Relaxed structures from a DFT study of interstitial O near the interface of amorphous HfO2 on amorphous InGa3Zn2O8

They can include metastable forms and reference structures, such as a clean host or a free molecule. Learned potentials proposed many of the starting structures, and made any amorphous part.

A periodic cell (Ga30Hf40In10O161Zn20), relaxed in HSE06:
261
Lattice="11 0 0 0 11 0 0 0 25.96" pbc="T T T"
O 6.259 8.396 0.006
Ga 0.849 4.854 0.169
O 0.627 1.345 0.391
Ga 1.789 9.361 0.558
O 4.489 5.756 0.734
O 4.276 10.995 0.66
O 0.512 8.059 0.817
O 10.248 5.841 0.938
O 3.429 8.469 0.918
Zn 4.743 1.899 0.983
In 9.739 2.446 1.102
O 7.681 9.982 1.29
Zn 7.265 0.866 1.675
O 1.804 5.51 1.662
O 7.165 5.859 1.688
Zn 7.065 7.972 1.775
In 9.753 9.822 1.823
O 1.006 10.365 1.941
Ga 1.387 1.291 2.139
O 6.204 2.625 2.118
Zn 5.686 4.589 2.087
Ga 4.478 9.783 2.096
O 3.135 2.032 2.187
Ga 0.488 6.773 2.256
O 9.017 7.803 2.324
O 0.574 3.027 2.391
O 9.329 0.864 2.467
Ga 8.875 5.615 2.512
In 3.447 6.774 2.459
O 8.887 3.728 2.552
Zn 2.602 3.851 2.693
O 5.201 8.083 2.869
O 5.744 0.066 2.984
O 1.695 7.847 3.149
O 4.198 4.923 3.371
O 10.568 5.796 3.544
O 3.306 10.179 3.462
Zn 7.525 2.866 3.606
Zn 4.024 1.018 3.709
Ga 1.478 9.656 3.721
Ga 0.144 4.072 3.878
O 10.266 9.648 3.975
O 1.149 0.751 4.074
O 8.131 6.087 4.243
In 10.065 0.794 4.495
In 9.039 7.959 4.485
Ga 6.735 10.675 4.456
O 1.876 4.267 4.566
O 7.102 8.913 4.635
Ga 5.477 7.893 4.711
O 8 1.011 4.919
O 3.454 6.898 4.901
O 10.252 2.956 5.03
O 6.516 3.606 5.019
Ga 3.424 5.063 5.167
O 3.665 1.945 5.301
Ga 7.212 5.192 5.515
O 1.567 9.306 5.578
O 5.907 6.452 5.739
O 5.875 0.246 5.976
In 1.878 1.221 6.016
Ga 2.728 8.049 6.108
Zn 5.033 2.942 6.163
O 4.531 8.749 6.283
O 9.761 7.837 6.431
O 10.765 0.302 6.548
Ga 7.424 1.167 6.739
Zn 10.976 9.312 6.695
Ga 10.456 3.403 6.79
O 4.044 4.567 6.863
O 8.186 4.982 7.075
Ga 4.723 10.416 7.103
O 10.74 5.136 7.249
O 1.016 2.565 7.349
Zn 5.388 7.225 7.378
O 2.999 10.996 7.38
O 6.309 2.385 7.548
Ga 9.331 6.438 7.542
O 9.108 2.356 7.571
O 2.136 7.433 7.737
O 7.115 8.176 7.728
O 8.277 10.876 7.8
Ga 9.911 0.709 8.18
Zn 1.049 5.883 8.331
O 7.681 7.082 8.482
In 7.695 3.632 8.648
O 5.709 10.558 8.637
O 0.439 9.769 8.653
Ga 4.211 4.656 8.816
Ga 7.393 9.618 8.882
Ga 2.211 10.319 8.903
Zn 1.79 2.612 9.034
O 4.583 6.657 8.97
Zn 5.466 1.581 9.206
O 3.778 2.858 9.169
O 10.33 6.839 9.22
Ga 2.898 7.412 9.505
O 6.022 4.609 9.58
O 3.501 9.198 9.59
O 2.443 5.46 9.654
O 1.981 0.749 9.994
O 9.932 0.994 10.019
Ga 10.737 8.66 9.986
O 7.21 2.068 10.059
O 8.946 9.297 10.053
In 6.373 6.605 10.247
O 8.874 4.188 10.413
O 6.444 8.85 10.422
O 1.389 7.853 10.626
Ga 9.593 5.877 10.681
Ga 4.887 9.931 10.69
O 1.15 3.137 10.768
O 4.892 0.751 10.869
Ga 8.338 0.97 11.001
Zn 0.49 0.417 11.13
In 3.321 1.982 11.241
O 8.205 6.862 11.244
Ga 1.867 4.782 11.446
Zn 7.249 3.489 11.535
Ga 7.984 8.815 11.644
O 3.56 4 11.726
O 10.997 5.308 11.709
O 0.057 9.574 11.842
O 5.121 6.667 11.898
In 10.301 3.15 12.041
O 7.737 10.695 12.171
O 4.557 9.373 12.387
O 8.377 2.124 12.487
Ga 1.143 8.032 12.504
Ga 4.747 5.05 12.553
O 10.987 1.28 12.803
O 2.127 6.309 12.84
O 2.799 0.917 12.938
O 6.257 4.117 12.98
Zn 5.727 8.07 13.203
O 1.288 3.701 13.344
O 10.615 7.396 13.427
O 7.622 8.297 13.353
Zn 10.381 10.415 13.458
Zn 3.474 10.205 13.631
O 9.725 4.191 13.825
Hf 0.268 5.511 13.888
Hf 7.418 0.798 14.077
Hf 1.55 1.91 14.113
O 2.122 8.613 14.055
O 4.325 5.235 14.395
Zn 8.928 7.476 14.511
O 5.729 2.018 14.707
Hf 3.194 6.917 14.717
O 8.93 10.686 14.72
Hf 5.773 4.008 15.048
O 4.933 7.936 14.969
O 0.546 10.807 15.054
O 8.46 2.127 15.332
O 6.138 10.613 15.267
O 1.679 5.669 15.38
O 3.012 2.409 15.505
O 3.318 10.561 15.531
O 7.353 5.052 15.606
O 10.095 5.936 15.627
O 0.373 2.209 15.754
Hf 9.159 4.074 15.82
Hf 9.936 0.845 16.105
Hf 4.605 0.98 16.111
O 7.97 7.899 16.142
Hf 1.581 9.456 16.153
Hf 6.174 8.852 16.432
O 2.717 7.678 16.601
O 0.008 8.106 16.71
O 5.426 3.934 17.032
O 10.966 4.113 17.076
Hf 0.688 6.198 17.087
Hf 1.825 2.984 17.152
O 5.495 7.169 17.55
O 10.11 10.377 17.492
O 5.941 1.191 17.613
O 8.453 4.262 17.727
Hf 9.14 8.485 17.738
Hf 6.856 5.601 17.812
O 9.524 1.827 17.881
O 3.498 1.875 17.889
O 4.949 9.689 17.929
O 7.492 9.681 17.903
O 2.158 10.091 17.89
O 2.181 4.819 18.017
Hf 3.692 8.064 18.438
O 1.05 1.766 18.549
O 8.246 6.836 18.677
Hf 5.274 2.824 18.804
Hf 10.06 3.638 18.913
O 10.759 5.757 18.92
O 1.663 7.503 18.988
Hf 10.071 0.409 19.247
Hf 6.402 10.923 19.214
Hf 2.671 0.494 19.313
O 6.094 4.736 19.432
O 10.137 8.428 19.544
O 3.837 6.43 19.665
O 6.908 2.08 19.8
Hf 1.777 5.613 19.922
O 4.622 0.924 19.984
O 3.26 9.404 20.09
O 8.358 10.797 20.109
O 0.777 10.775 20.166
O 0.734 3.887 20.325
O 8.866 4.517 20.283
O 9.881 2.065 20.448
O 4.191 3.435 20.436
Hf 9.459 6.5 20.446
Hf 0.966 8.764 20.509
O 6.135 9.747 20.927
O 2.361 1.593 21.127
Hf 4.726 5.32 21.185
Hf 7.573 3.275 21.274
O 0.405 6.79 21.27
O 8.054 7.688 21.32
Hf 0.561 2.276 21.53
O 2.651 5.598 21.747
Hf 8.097 9.63 21.799
Hf 4.367 9.05 21.868
O 10.264 9.478 21.927
Hf 4.202 2.005 22
O 6.619 4.917 21.987
O 5.278 7.184 22.004
O 2.274 8.441 22.146
O 6.211 2.154 22.506
O 9.12 5.729 22.49
O 4.23 10.965 22.529
O 8.683 2.81 22.907
O 4.22 3.968 22.899
Hf 7.218 6.691 22.946
O 0.47 3.46 23.125
Hf 1.619 6.773 23.074
O 0.421 0.931 23.236
O 7.146 8.729 23.46
O 8.662 10.743 23.489
Hf 10.652 10.148 23.737
Hf 9.66 4.354 23.836
O 3.155 1.709 24.02
O 0.317 8.207 23.965
O 4.254 8.925 24.017
Hf 7.087 2.225 24.403
O 3.083 6.364 24.409
O 0.288 5.791 24.501
O 5.764 5.975 24.462
Hf 3.917 10.861 24.562
O 6.075 0.323 24.7
Hf 1.262 2.175 24.672
O 8.427 6.679 24.74
Hf 4.124 4.493 24.776
O 8.01 3.976 24.995
O 1.917 10.303 24.967
Hf 7.481 9.942 25.127
O 5.404 3.019 25.397
Hf 10.174 7.361 25.392
Hf 4.609 7.461 25.365
O 10.656 3.497 25.522
O 2.313 3.826 25.463
O 9.595 9.424 25.506
Zn 7.202 5.516 25.786
O 8.211 1.35 25.885

A periodic cell (Ga30Hf40In10O161Zn20), relaxed in HSE06:
261
Lattice="11 0 0 0 11 0 0 0 25.96" pbc="T T T"
O 6.28 8.379 0.025
Ga 0.857 4.845 0.179
O 0.64 1.335 0.381
Ga 1.795 9.343 0.56
O 4.265 0.006 0.651
O 4.499 5.754 0.755
O 0.543 8.024 0.791
O 3.442 8.466 0.91
Zn 4.765 1.893 0.994
O 10.266 5.822 0.954
In 9.727 2.461 1.106
O 7.688 9.969 1.315
Zn 7.279 0.881 1.669
O 1.816 5.489 1.682
O 7.176 5.859 1.726
Zn 7.083 7.968 1.806
In 9.754 9.822 1.817
O 0.981 10.356 1.929
Ga 1.382 1.278 2.124
Zn 5.691 4.588 2.112
Ga 4.471 9.772 2.068
O 3.141 2.018 2.212
O 6.215 2.626 2.153
Ga 0.484 6.757 2.253
O 9.062 7.765 2.343
O 0.565 3.014 2.373
O 9.321 0.873 2.457
In 3.454 6.766 2.501
O 8.895 3.733 2.588
Zn 2.598 3.848 2.639
Ga 8.883 5.618 2.568
O 5.734 0.069 2.949
O 5.191 8.092 2.873
O 1.695 7.852 3.104
O 4.181 4.882 3.37
O 3.264 10.187 3.397
O 10.613 5.764 3.578
Zn 3.999 0.992 3.674
Zn 7.529 2.912 3.667
Ga 1.454 9.64 3.709
Ga 0.164 4.03 3.887
O 10.253 9.673 3.947
O 1.149 0.778 4.07
O 8.152 6.093 4.311
Ga 6.833 10.729 4.357
In 10.069 0.797 4.481
In 9.082 7.967 4.506
O 7.174 8.962 4.539
O 1.924 4.001 4.602
Ga 5.496 8.067 4.712
O 8.051 1.072 4.927
O 3.304 6.779 4.904
O 6.449 3.717 5.009
O 10.266 2.951 5.063
Ga 3.389 4.993 5.163
O 3.799 1.493 5.522
O 1.459 9.213 5.524
Ga 7.106 5.31 5.572
O 5.905 6.684 5.822
O 6 0.225 5.886
O 4.341 8.961 5.943
In 1.736 1.361 6.011
Zn 5.081 2.879 6.145
Ga 2.688 8.019 6.063
O 9.673 7.945 6.494
O 10.738 0.346 6.576
Ga 4.372 10.753 6.565
Ga 7.451 1.034 6.783
Ga 10.395 3.467 6.816
O 4.06 4.447 6.806
Zn 10.997 9.346 6.76
O 8.018 5.09 7.175
O 10.599 5.216 7.235
O 2.705 10.995 7.32
O 1 2.712 7.368
O 6.343 2.305 7.538
Zn 5.636 7.572 7.487
O 9.102 2.364 7.614
Ga 9.165 6.55 7.609
O 2.085 7.475 7.727
O 6.106 9.453 7.862
O 8.312 10.819 7.941
Ga 9.925 0.722 8.241
Zn 0.958 5.936 8.299
O 5.234 10.512 8.279
O 7.569 7.428 8.367
In 7.675 3.616 8.666
Ga 4.219 4.683 8.742
O 0.421 9.789 8.715
O 4.578 6.688 8.862
Ga 7.694 9.241 8.861
Ga 2.223 10.317 8.93
Zn 1.8 2.632 9.042
O 3.792 2.871 9.146
Zn 5.458 1.593 9.155
O 10.264 6.857 9.234
O 6.003 4.632 9.532
Ga 2.896 7.387 9.459
O 2.425 5.45 9.583
O 3.428 9.169 9.718
O 1.994 0.776 9.998
Ga 10.805 8.639 10.048
O 9.934 1.019 10.078
O 7.175 2.067 10.091
In 6.374 6.631 10.153
O 9.047 9.27 10.196
O 8.861 4.182 10.435
O 6.474 8.928 10.419
O 1.374 7.759 10.639
O 4.874 0.681 10.726
Ga 9.568 5.878 10.701
Ga 4.863 9.866 10.743
O 1.141 3.152 10.771
Ga 8.31 0.955 11.013
Zn 0.519 0.436 11.152
In 3.368 1.983 11.213
O 8.155 6.86 11.222
Ga 1.869 4.801 11.408
Zn 7.287 3.493 11.575
O 3.563 4.012 11.693
O 10.993 5.312 11.708
Ga 7.957 8.816 11.702
O 5.144 6.678 11.844
O 0.181 9.595 11.881
In 10.318 3.132 12.038
O 7.732 10.695 12.214
O 8.399 2.109 12.502
Ga 4.758 5.065 12.512
Ga 1.184 8.024 12.521
O 4.619 9.387 12.462
O 0.046 1.289 12.844
O 2.145 6.307 12.84
O 2.89 0.954 12.944
O 6.241 4.108 12.978
Zn 5.741 8.009 13.226
O 1.323 3.721 13.35
O 10.636 7.403 13.429
O 7.633 8.264 13.395
Zn 10.442 10.405 13.48
Zn 3.494 10.214 13.668
O 9.746 4.181 13.821
Hf 0.282 5.51 13.88
Hf 7.458 0.785 14.102
Hf 1.624 1.949 14.108
O 2.16 8.607 14.077
O 4.329 5.244 14.359
Zn 8.964 7.473 14.544
O 5.779 2.013 14.719
Hf 3.208 6.909 14.733
O 8.973 10.67 14.734
Hf 5.746 4.002 15.048
O 4.953 7.917 14.994
O 0.566 10.758 15.082
O 8.524 2.115 15.342
O 6.165 10.607 15.294
O 1.686 5.666 15.38
O 3.092 2.457 15.506
O 7.338 5.036 15.597
O 10.098 5.936 15.621
O 3.331 10.581 15.559
O 0.475 2.157 15.773
Hf 9.148 4.08 15.809
Hf 9.99 0.831 16.116
Hf 4.641 0.983 16.123
O 7.983 7.884 16.167
Hf 1.605 9.436 16.177
Hf 6.192 8.844 16.451
O 2.737 7.661 16.62
O 0.022 8.091 16.726
O 5.431 3.926 17.041
O 10.973 4.093 17.055
Hf 0.693 6.179 17.088
Hf 1.862 2.975 17.161
O 10.126 10.366 17.513
O 5.967 1.185 17.632
O 5.508 7.161 17.569
O 8.461 4.254 17.721
Hf 6.863 5.593 17.82
Hf 9.156 8.476 17.757
O 9.555 1.813 17.891
O 3.52 1.857 17.894
O 7.509 9.671 17.924
O 2.182 10.07 17.914
O 2.187 4.817 18.02
O 4.97 9.679 17.953
Hf 3.705 8.058 18.457
O 1.08 1.767 18.567
O 8.256 6.823 18.69
Hf 5.292 2.816 18.817
Hf 10.075 3.628 18.905
O 10.768 5.745 18.916
O 1.676 7.498 19.006
Hf 6.414 10.91 19.232
Hf 10.079 0.399 19.265
Hf 2.683 0.488 19.325
O 6.103 4.729 19.44
O 10.147 8.415 19.561
O 3.847 6.419 19.678
O 6.923 2.072 19.815
Hf 1.788 5.609 19.93
O 4.635 0.918 19.998
O 3.276 9.393 20.11
O 8.369 10.787 20.129
O 0.79 10.765 20.173
O 0.741 3.885 20.328
O 8.873 4.502 20.273
O 4.2 3.426 20.443
Hf 9.468 6.484 20.45
O 9.887 2.061 20.461
Hf 0.979 8.755 20.523
O 6.15 9.736 20.951
O 2.369 1.589 21.14
Hf 4.736 5.307 21.195
Hf 7.597 3.263 21.284
O 0.416 6.776 21.277
O 8.068 7.675 21.332
Hf 0.568 2.28 21.537
O 2.661 5.584 21.757
Hf 8.113 9.616 21.816
Hf 4.38 9.036 21.881
O 10.277 9.479 21.935
Hf 4.211 1.994 22.006
O 6.63 4.9 21.996
O 5.293 7.169 22.019
O 2.285 8.428 22.162
O 6.221 2.141 22.512
O 9.129 5.704 22.478
O 4.233 10.954 22.533
O 8.685 2.808 22.933
O 4.232 3.958 22.91
Hf 7.232 6.67 22.952
O 0.466 3.462 23.133
Hf 1.629 6.757 23.082
O 0.429 0.926 23.24
O 7.183 8.701 23.488
O 8.674 10.733 23.505
Hf 10.666 10.141 23.748
Hf 9.651 4.363 23.864
O 3.158 1.701 24.023
O 0.308 8.188 23.957
O 4.276 8.915 24.027
Hf 7.092 2.209 24.407
O 3.099 6.353 24.417
O 0.304 5.779 24.512
O 5.782 5.956 24.481
Hf 3.91 10.85 24.562
O 6.079 0.308 24.704
Hf 1.265 2.178 24.669
O 8.46 6.593 24.736
Hf 4.137 4.485 24.785
O 8.017 3.942 25.041
O 1.913 10.276 24.961
Hf 7.487 9.934 25.142
O 5.412 3.007 25.411
Hf 10.184 7.346 25.395
Hf 4.625 7.448 25.379
O 10.663 3.49 25.531
O 2.326 3.817 25.482
O 9.599 9.402 25.52
Zn 7.209 5.493 25.821
O 8.216 1.321 25.887

A periodic cell (Ga30Hf40In10O161Zn20, charge -1, net moment 1 μB), relaxed in HSE06:
261
Lattice="11 0 0 0 11 0 0 0 25.96" pbc="T T T"
O 6.293 8.398 0.001
Ga 0.883 4.855 0.205
O 0.637 1.321 0.405
Ga 1.82 9.344 0.532
O 4.226 0.02 0.638
O 0.812 7.84 0.59
O 4.512 5.708 0.705
O 10.264 5.761 0.904
O 3.469 8.492 0.933
Zn 4.704 1.912 0.97
In 9.754 2.421 1.108
O 7.824 9.915 1.23
Zn 7.272 0.809 1.672
O 1.81 5.5 1.742
O 7.252 6.011 1.705
Zn 7.122 8.074 1.802
In 9.811 9.905 1.893
O 0.978 10.327 1.909
Zn 5.626 4.7 2.032
O 6.101 2.728 2.098
Ga 4.434 9.783 2.081
Ga 1.403 1.28 2.169
O 3.136 2.031 2.215
Ga 0.411 6.845 2.213
O 9.612 7.785 2.254
O 0.527 2.987 2.391
O 8.854 3.731 2.482
Ga 8.94 5.579 2.492
O 9.207 0.906 2.582
Zn 2.636 3.864 2.671
In 3.346 6.827 2.674
O 5.808 0.025 2.849
O 5.122 8.042 2.837
O 1.601 7.924 3.142
O 4.196 4.964 3.409
O 3.27 10.251 3.438
Zn 7.414 3.037 3.476
O 10.605 5.734 3.564
Zn 4.124 1.006 3.75
O 7.522 8.783 3.767
Ga 1.438 9.708 3.79
Ga 0.164 4.008 3.9
O 10.351 9.724 4.039
O 1.096 0.771 4.087
O 8.17 6.113 4.251
Ga 6.745 10.467 4.33
In 9.361 7.865 4.413
Ga 5.989 7.875 4.462
In 9.964 0.809 4.614
O 1.906 4.073 4.58
O 6.62 3.639 5.033
O 3.126 6.756 5.009
O 10.189 2.957 5.069
O 7.91 0.59 5.207
O 3.499 2.237 5.152
Ga 3.412 4.979 5.219
O 5.815 9.393 5.484
O 5.226 0.792 5.606
Ga 7.209 5.254 5.553
O 5.879 6.529 5.642
O 1.547 9.313 5.635
In 1.8 1.281 6.038
Zn 5.184 2.835 6.112
Ga 2.566 7.934 6.247
O 9.66 7.974 6.456
O 10.811 0.425 6.624
Ga 4.613 10.324 6.694
Ga 10.489 3.478 6.818
O 4.194 4.459 6.817
Zn 10.967 9.39 6.768
Ga 7.141 0.706 6.913
O 4.03 8.634 7.081
O 10.536 5.252 7.172
O 1.153 2.815 7.279
O 7.93 5.202 7.257
Zn 5.479 7.4 7.32
O 3.002 0.158 7.351
O 6.444 2.295 7.538
Ga 9.109 6.621 7.587
O 9.32 2.492 7.83
O 1.768 7.406 7.824
O 8.444 10.752 7.907
O 5.98 10.6 7.998
O 7.299 7.651 8.193
Ga 9.939 0.769 8.289
Zn 0.805 5.833 8.409
In 7.726 3.584 8.674
Ga 4.268 4.651 8.731
O 0.426 9.865 8.703
Ga 7.462 9.408 8.795
O 4.47 6.589 8.886
Ga 2.26 10.38 8.852
Zn 1.771 2.694 9.027
Zn 5.442 1.538 9.075
O 3.793 2.886 9.154
O 10.101 6.872 9.224
Ga 2.776 7.382 9.414
O 6.05 4.626 9.54
O 2.292 5.447 9.639
O 3.368 9.177 9.724
O 1.958 0.816 9.951
Ga 10.724 8.714 10.013
O 7.128 2.038 10.107
In 6.285 6.672 10.072
O 8.94 9.284 10.146
O 9.903 1.006 10.153
O 6.364 8.965 10.349
O 8.827 4.163 10.507
O 4.785 0.622 10.602
O 1.257 7.796 10.623
Ga 9.483 5.888 10.719
O 1.09 3.153 10.771
Ga 4.762 9.832 10.798
Ga 8.263 0.934 11.031
Zn 0.533 0.474 11.169
In 3.365 1.998 11.155
O 8.045 6.876 11.151
Ga 1.821 4.81 11.416
Zn 7.21 3.473 11.562
Ga 7.892 8.822 11.646
O 3.53 4.018 11.692
O 10.928 5.341 11.706
O 5.12 6.699 11.829
O 0.122 9.645 11.874
In 10.258 3.128 12.008
O 7.633 10.685 12.213
O 8.346 2.088 12.527
Ga 4.734 5.082 12.485
Ga 1.119 8.059 12.496
O 4.583 9.396 12.517
O 2.092 6.354 12.821
O 2.894 0.995 12.912
O 0.061 1.332 12.882
O 6.182 4.089 12.982
Zn 5.718 7.993 13.235
O 1.326 3.797 13.329
O 7.603 8.261 13.346
O 10.582 7.436 13.421
Zn 10.406 10.441 13.474
Zn 3.43 10.243 13.684
O 9.73 4.171 13.808
Hf 0.23 5.541 13.86
Hf 7.433 0.8 14.096
Hf 1.668 2.045 14.074
O 2.117 8.636 14.062
O 4.281 5.272 14.329
Zn 8.939 7.542 14.528
O 5.771 2.011 14.732
Hf 3.163 6.933 14.702
O 8.925 10.674 14.732
O 4.921 7.923 14.995
Hf 5.651 3.997 15.05
O 0.465 10.661 15.108
O 8.534 2.118 15.341
O 6.123 10.606 15.298
O 1.647 5.694 15.35
O 3.143 2.537 15.49
O 7.264 5.026 15.581
O 10.056 5.94 15.608
O 3.257 10.641 15.559
O 0.556 2.073 15.765
Hf 9.084 4.099 15.779
Hf 9.984 0.822 16.106
Hf 4.639 0.973 16.137
O 7.964 7.902 16.149
Hf 1.572 9.423 16.186
Hf 6.164 8.847 16.448
O 2.718 7.663 16.605
O 10.994 8.075 16.738
O 10.948 4.057 17.005
O 5.397 3.925 17.051
Hf 0.656 6.158 17.064
Hf 1.865 2.958 17.158
O 10.082 10.363 17.523
O 5.976 1.189 17.639
O 5.489 7.169 17.57
O 8.435 4.251 17.699
Hf 6.832 5.589 17.809
Hf 9.132 8.47 17.76
O 3.513 1.834 17.884
O 9.558 1.807 17.889
O 7.472 9.65 17.938
O 4.931 9.701 17.918
O 2.159 10.053 17.926
O 2.159 4.809 17.993
Hf 3.682 8.063 18.448
O 1.075 1.758 18.574
O 8.237 6.811 18.672
Hf 5.291 2.812 18.825
Hf 10.062 3.618 18.879
O 10.749 5.724 18.889
O 1.663 7.494 18.998
Hf 6.413 10.913 19.24
Hf 10.089 0.403 19.268
Hf 2.68 0.474 19.331
O 6.071 4.739 19.427
O 10.136 8.395 19.552
O 3.829 6.412 19.662
O 6.922 2.074 19.831
Hf 1.782 5.605 19.913
O 4.634 0.914 19.996
O 3.287 9.39 20.105
O 8.371 10.787 20.118
O 8.85 4.485 20.234
O 0.795 10.753 20.169
O 0.728 3.883 20.307
O 4.185 3.416 20.434
Hf 9.464 6.458 20.434
O 9.876 2.062 20.472
Hf 0.966 8.741 20.52
O 6.158 9.729 20.949
O 2.365 1.586 21.142
Hf 4.736 5.299 21.179
Hf 7.629 3.243 21.31
O 0.415 6.756 21.255
O 8.076 7.658 21.313
Hf 0.567 2.296 21.544
O 2.656 5.563 21.736
Hf 8.134 9.598 21.798
Hf 4.382 9.022 21.883
O 10.286 9.481 21.9
Hf 4.211 1.995 22.012
O 6.634 4.881 21.977
O 5.303 7.159 21.994
O 2.293 8.407 22.144
O 9.129 5.657 22.434
O 6.228 2.135 22.524
O 4.244 10.948 22.527
O 4.242 3.963 22.894
Hf 7.245 6.646 22.934
O 8.692 2.81 22.975
O 0.473 3.469 23.135
Hf 1.639 6.73 23.073
O 0.431 0.935 23.239
O 7.223 8.677 23.472
O 8.701 10.723 23.486
Hf 10.704 10.124 23.728
Hf 9.649 4.396 23.908
O 0.289 8.155 23.873
O 3.157 1.698 24.013
O 4.284 8.904 24.029
Hf 7.092 2.209 24.425
O 3.127 6.358 24.395
O 0.328 5.76 24.497
O 5.812 5.981 24.466
Hf 3.92 10.845 24.555
O 6.107 0.286 24.711
Hf 1.259 2.176 24.679
O 8.531 6.538 24.684
Hf 4.145 4.492 24.779
O 1.908 10.276 24.922
O 8.007 3.945 25.073
Hf 7.535 9.921 25.104
O 5.399 2.986 25.367
Hf 4.627 7.449 25.416
Hf 10.237 7.361 25.39
O 10.685 3.472 25.529
O 2.338 3.819 25.485
O 9.692 9.397 25.486
Zn 7.234 5.539 25.811
O 8.211 1.321 25.932
